First-principles data

DFT (LDA) predicts that intermetallic Ni2In3Sn in No. 224 has a volume of 19 Å^3/atom. DFT (r2SCAN) predicts that a Lu dopant on a Sr site in rock-salt SrO in No. 225 (on 1 of 16 sublattice sites) (remark: doubtful: the moment doesn't fit the electron count, so bands are partly filled on this k-mesh) has a theoretical largest spacing between adjacent energy levels near the Fermi level of 3.610 eV and a theoretical E_LUMO − E_HOMO of 0.000 eV. Experiment gives undoped SrO (Fm-3m) a band gap of 6.0 eV. hybrid DFT (HSE06) gives Zn substituting for Co (site 1 of 3) in La2Co3NiSi4 in C222 (1 in 9) (remark: doubtful) a total magnetic moment per cell of 14.06 Bohr magnetons. HSE06+D3 gives a nanosheet of Y2CI2 in No. 166 (2-layer-thick film) an electron band mass of 0.34 m₀. hybrid DFT (HSE06) predicts that a W dopant on a Sc site (5-fold site) in Sc2Te (scandium telluride) in No. 139 (on 1 of 20 sublattice sites) has a DOS near E_F (about ±0.4 eV) of 0.669 states/eV per atom. DFT (PBEsol) gives the (010) surface of Ti2Cu3Al in Cmmm (6.3 Å film) a net spin moment of 0.2 μB/atom. DFT (r2SCAN) predicts that a neutral P vacancy (site 3 of 4) in HfZr3P4 in P3m1 (32-atom cell, from the pure elements) has a defect formation enthalpy ΔH_f of 4.1 eV. DFT (PBEsol) gives the (100) surface of FrGaSSe in P-1 (16.6 Å film) a VBM depth below vacuum of 5.2 eV.